{"formula": "heavily carbon-doped BP (F-43m, 2.7×10²¹ dopant atoms/cm³ on 6.25% of the boron sites)", "case": "periodically repeated neutral dopants, lattice constants fixed at the undoped r2SCAN values, no SOC", "xc": "HSE06 on r²SCAN geometries", "remark": "not checked against measurements", "band velocity relative to the undoped band's (corrected for the array's band folding, at the Fermi surface)": 1, "spectral weight kept by the unfolded band (at the Fermi surface) [%]": 81, "share of the band on C (at the Fermi surface) [%]": 7.3, "share of the band on the replaced atom before doping (at the Fermi surface) [%]": 2.4}
{"formula": "H at an interstitial site in amorphous In-Si-Zn oxide (In:Si:Zn = 3:1:2 at. ratio)", "case": "S6 (145-atom structural model)", "xc": "HSE06 + transition-state theory with r²SCAN prefactors", "remark": "a learned potential made the glass; the activation energy is too high, to judge by measurements on In-Ga-Zn oxides", "log10 of the defect's diffusivity in cm²/s (at 100 °C, Fermi level at the conduction band minimum, with trapping at charge -1)": -16.1, "log10 of the defect's diffusivity in cm²/s (at 200 °C, Fermi level at the conduction band minimum, with trapping at charge -1)": -13.1, "log10 of the defect's diffusivity in cm²/s (at 300 °C, Fermi level at the conduction band minimum, with trapping at charge -1)": -11.2, "log10 of the defect's diffusivity in cm²/s (at 400 °C, Fermi level at the conduction band minimum, with trapping at charge -1)": -9.8}
{"formula": "reaction AlCl3(g) + Si2Cl6(g) → Al(SiCl3)Cl2(g) + SiCl4(g)", "xc": "ωB97X-D3(BJ)", "Al-Cl distance (reacting bond in the first reactant) [Å]": 2.07, "Al-Cl Mayer bond order (reacting bond in the first reactant)": 1.27, "Hirshfeld charge on the Al in the first reactant [e]": 0.54, "Si-Si distance (reacting bond in the second reactant) [Å]": 2.31, "Si-Si Mayer bond order (reacting bond in the second reactant)": 0.90, "Hirshfeld charge on the Si at the reaction site in the second reactant [e]": 0.24}
{"formula": "amorphous indium zinc oxide with an atomic In:Zn ratio of 1:1", "case": "Zn atom (bonded to 4 O; 2.32 Å from the defect) at an O vacancy holding one H (charge +1; as H on metal; the missing O was bonded to 2 In and 2 Zn; nearest metals Zn at 1.9 Å, In at 2.1 Å, In at 2.2 Å, Zn at 2.3 Å and Zn at 3.0 Å)", "xc": "r²SCAN", "remark": "such values missed their lab check; a learned potential made the glass", "quadrupole coupling C_Q of ⁶⁷Zn [MHz]": -17.7, "field-gradient asymmetry η": 0.69}